DFT results

Task: estimate the r2SCAN result for Mg<sub>14</sub>ZrAl [Amm2].
Answer: Bader partial charge averaged over Mg sites 0.47 e

Q: What does r2SCAN+rVV10 give for C<sub>32</sub>H<sub>34</sub>Cl<sub>4</sub>O<sub>6</sub>W<sub>2</sub> [P-1]?
A: The Bader partial charge averaged over H sites is 0.03 e and the Bader partial charge averaged over C sites is 0.11 e.

Task: estimate the r2SCAN result for Li<sub>4</sub>UTi<sub>3</sub>S<sub>8</sub> [R-3m].
Answer: Bader partial charge averaged over Li sites 0.91 e, Bader partial charge averaged over U sites 2.02 e, Bader partial charge averaged over Ti sites 1.65 e and Bader partial charge averaged over S sites -1.32 e

Task: estimate the r2SCAN result for ZrTi<sub>5</sub> [P-62m].
Answer: Bader partial charge averaged over Zr sites -0.32 e and Bader partial charge averaged over Ti sites 0.12 e

Q: What does r2SCAN give for Sr11Ga4Sn3 [Fm-3m]?
A: The Bader partial charge averaged over Sr sites is 1.16 e, the Bader partial charge averaged over Ga sites is -1.29 e and the Bader partial charge averaged over Sn sites is -2.55 e.

Task: estimate the r2SCAN result for La<sub>6</sub>Mg<sub>23</sub>C [Fm-3m].
Answer: Bader partial charge averaged over Mg sites -0.20 e

Task: estimate the r2SCAN+rVV10 result for C10H11NTe [P-1].
Answer: Bader partial charge averaged over H sites 0.04 e

Task: estimate the r2SCAN result for Eu2Ni2Br [P-6m2].
Answer: Bader partial charge averaged over Eu sites 1.27 e, Bader partial charge averaged over Ni sites -0.84 e and Bader partial charge averaged over Br sites -0.86 e

Task: estimate the r2SCAN+U result for Mn<sub>3</sub>AlO<sub>6</sub> [P-1].
Answer: Bader partial charge averaged over Mn sites 1.81 e, Bader partial charge averaged over Al sites 2.56 e and Bader partial charge averaged over O sites -1.33 e

Q: What does r2SCAN+rVV10 give for C15H15F3O [P21]?
A: The Bader partial charge averaged over C sites is 0.17 e and the Bader partial charge averaged over H sites is 0.04 e.

Q: What does r2SCAN+rVV10 give for Cs<sub>2</sub>CoCrSe<sub>4</sub> [Fddd]?
A: The Bader partial charge averaged over Cs sites is 0.81 e, the Bader partial charge averaged over Co sites is 0.69 e, the Bader partial charge averaged over Cr sites is 1.15 e and the Bader partial charge averaged over Se sites is -0.86 e.

Q: What does r2SCAN+U give for Ag<sub>3</sub>CoF<sub>7</sub> [P1]?
A: The Bader partial charge averaged over Ag sites is 0.98 e, the Bader partial charge averaged over Co sites is 1.96 e and the Bader partial charge averaged over F sites is -0.70 e.

Task: estimate the r2SCAN result for Ni<sub>4</sub>Pd<sub>5</sub> [I4/mmm].
Answer: Bader partial charge averaged over Ni sites 0.24 e and Bader partial charge averaged over Pd sites -0.19 e

Task: estimate the r2SCAN result for Ca8IrBi2 [C2/m].
Answer: Bader partial charge averaged over Ca sites 1.13 e, Bader partial charge averaged over Ir sites -4.29 e and Bader partial charge averaged over Bi sites -2.37 e

Task: estimate the r2SCAN result for Eu<sub>5</sub>Zr<sub>3</sub>S<sub>12</sub> [P-62m].
Answer: Bader partial charge averaged over Eu sites 1.68 e, Bader partial charge averaged over Zr sites 2.23 e and Bader partial charge averaged over S sites -1.26 e

Q: What does r2SCAN give for Eu2ZnAl7 [P4mm]?
A: The Bader partial charge averaged over Al sites is -0.02 e.

Task: estimate the r2SCAN result for NiPd14Au [Amm2].
Answer: Bader partial charge averaged over Ni sites 0.48 e, Bader partial charge averaged over Pd sites -0.02 e and Bader partial charge averaged over Au sites -0.22 e

Task: estimate the r2SCAN result for SrCa2Al2 [C2/m].
Answer: Bader partial charge averaged over Sr sites 1.30 e, Bader partial charge averaged over Ca sites 1.00 e and Bader partial charge averaged over Al sites -1.65 e

Task: estimate the r2SCAN result for CoPdPtAu [P4mm].
Answer: Bader partial charge averaged over Co sites 0.61 e, Bader partial charge averaged over Pd sites -0.19 e, Bader partial charge averaged over Pt sites -0.36 e and Bader partial charge averaged over Au sites -0.07 e

Task: estimate the r2SCAN+rVV10 result for BaIn<sub>2</sub>PaCl<sub>8</sub> [Pmmm].
Answer: Bader partial charge averaged over Ba sites 1.62 e, Bader partial charge averaged over In sites 0.84 e, Bader partial charge averaged over Pa sites 2.52 e and Bader partial charge averaged over Cl sites -0.73 e

Q: What does r2SCAN give for Mg3W2Al18 [Fd-3m]?
A: The Bader partial charge averaged over Al sites is 0.44 e.

Task: estimate the r2SCAN result for CrFeRuGa [Imm2].
Answer: Bader partial charge averaged over Cr sites 0.67 e, Bader partial charge averaged over Fe sites 0.18 e, Bader partial charge averaged over Ru sites -0.82 e and Bader partial charge averaged over Ga sites -0.04 e

Q: What does r2SCAN give for Sr<sub>4</sub>Pt<sub>9</sub>Al<sub>24</sub> [P-1]?
A: The Bader partial charge averaged over Pt sites is -4.47 e and the Bader partial charge averaged over Al sites is 1.57 e.

Task: estimate the r2SCAN result for La<sub>2</sub>CeCuS<sub>5</sub> [Cmc2<sub>1</sub>].
Answer: Bader partial charge averaged over La sites 1.91 e, Bader partial charge averaged over Ce sites 1.84 e, Bader partial charge averaged over Cu sites 0.42 e and Bader partial charge averaged over S sites -1.22 e